Crystal, Symmetry, Theory, Result, lab value
rock-salt strontium monoselenide, -, r2SCAN meta-GGA, theoretical density 4.469 g/cm³; average nearest-neighbor distance 3.140 angstrom; cell parameter a 6.279 angstrom; mean Se-site bond distance (CN = 6) 3.140 angstrom, "density 4.54 g/cm³, a = 6.246 Å (rock salt)"
Au3Cd, P63/mmc, DFT (PBE), theoretical density 15.67 g/cm³; cell parameter a 5.915 angstrom; unit-cell edge length c 4.920 angstrom; mean Au-site bond distance (CN = 12) 2.976 angstrom, -
Ru3Te5Se, "Cm, no. 8", DFT (PBE), theoretical density 7.993 g/cm³; average nearest-neighbor distance 2.602 angstrom; cell parameter a 19.64 angstrom; lattice constant b 4.044 angstrom; unit-cell edge length c 5.362 angstrom; conventional unit-cell parameter β 95.52 °, -
TaMo3, "P4/mmm, no. 123", DFT (PBE), theoretical density 11.92 g/cm³; average nearest-neighbor distance 2.757 angstrom, -
EuAg3, "Fm-3m, no. 225", DFT (PBEsol), theoretical density 9.465 g/cm³; average nearest-neighbor distance 3.004 angstrom; cell parameter a 6.936 angstrom; mean Ag-site bond distance (CN = 8) 3.004 angstrom, -
AgAu3O2, R-3m, DFT (PBEsol), theoretical density 11.75 g/cm³; average nearest-neighbor distance 2.065 angstrom; cell parameter a 6.002 angstrom; unit-cell edge length c 9.933 angstrom; mean Au-site bond distance (CN = 2) 2.026 angstrom, -
titanium orthosilicate (TiSiO4), "F-43m, no. 216", DFT (PBE), theoretical density 1.834 g/cm³; average nearest-neighbor distance 1.669 angstrom; cell parameter a 7.973 angstrom; mean Ti-site bond distance (CN = 4) 1.811 angstrom, -
PbGe, "F-43m, no. 216", DFT-LDA, theoretical density 7.585 g/cm³; average nearest-neighbor distance 2.710 angstrom; cell parameter a 6.258 angstrom; mean Pb-site bond distance (CN = 4) 2.710 angstrom, -
NbTa3, "Cmmm, no. 65", r2SCAN meta-GGA, theoretical density 14.58 g/cm³; average nearest-neighbor distance 2.861 angstrom; cell parameter a 3.309 angstrom; lattice constant b 4.684 angstrom; unit-cell edge length c 9.341 angstrom; average distance from the Ta site to the atoms in its nearest-neighbour shell 3.012 angstrom, -
potassium trifluoronickelate (KNiF3), "P4/mmm, no. 123", DFT (PBE), theoretical density 3.811 g/cm³; average nearest-neighbor distance 2.202 angstrom; cell parameter a 4.078 angstrom; unit-cell edge length c 8.110 angstrom; mean Ni-site bond distance (CN = 6) 2.035 angstrom, "KNiF3 (perovskite, Pm-3m): density 3.99 g/cm³"
Ta2WSi3, Cmcm, DFT (PBEsol), theoretical density 10.94 g/cm³; average nearest-neighbor distance 2.494 angstrom; cell parameter a 4.994 angstrom; lattice constant b 15.57 angstrom; unit-cell edge length c 4.918 angstrom; mean Si-site bond distance (CN = 6) 2.559 angstrom, -
MgZnSc4O8, "F-43m, no. 216", DFT (PBEsol), theoretical density 4.000 g/cm³; average nearest-neighbor distance 2.042 angstrom; cell parameter a 8.707 angstrom; mean Sc-site bond distance (CN = 6) 2.101 angstrom, -